Simulation summary

We ran optPBE-vdW on LaCrF6 in Fm-3m and found that its volume is 19 Å³/atom. When the PtPd2Al (101) surface in I4/mcm (11.1-Å-thick slab) is calculated with r²SCAN, the density of states within about 0.2 eV of the Fermi level is 0.552 states/eV per atom. When a neutral Si-on-Mg antisite in MgNiSi3 in I4mm (25-atom cell, from the pure elements) is calculated with r²SCAN, the defect formation energy is 1.6 eV. When the (001) surface of BaSn2O3 in Imma (5.1 Å film) is calculated with GGA-PBEsol, the ionization energy is 4.3 eV. When Hf5TiC2N4 in C2/m is calculated with rSCAN, the density of states within about 0.4 eV of the Fermi level is 0.272 states/eV per atom. We ran WC on the (10-10) surface of Sc4Rh2CuZn in R-3m (5.3 Å film) and found that its calculated band gap is 0.0 eV. When the neutral S self-interstitial (S_i) in InCoTiS3 in P2_1/m (36-atom simulation cell) is calculated with HSE (remark: doubtful: the average over energy may be far from the value at the Fermi level itself, and can even change the other way), the density of states within about 0.4 eV of the Fermi level is 0.064 states/eV per atom and the spin polarisation near the Fermi level is -52.48 %. We ran GGA-PBEsol on the (10-11) surface of Au7Ag6 in R-3m (13.9 Å film) (remark: doubtful: this method may have relaxed the cell to another structure than the given one) and found that its work function is 4.8 eV. We ran rMS-RPBEl on the NaAuSe2 (010) surface in P2_1/c (12.5-Å-thick slab) and found that its electron affinity is 4.5 eV. When a neutral vacancy on the O sublattice (V_O) (next to 5 Mg and 1 Zn) in Mg6CdZnO8 in Cmmm (32-atom simulation cell) is calculated with r²SCAN, the mean outward shift of the defect site's first shell of neighbours is -0.039 Å and the largest shift of a host atom is 0.568 Å. We ran HSE on the AgSbS (100) surface in Pnma (18.5-Å-thick slab) and found that its calculated smallest direct gap is 1.244 eV. We ran r²SCAN on W at the Ti position (W_Ti) in TiCuAl2 in Cm (sublattice concentration 1/9) and found that its density of states within about 0.4 eV of the Fermi level is 0.594 states/eV per atom.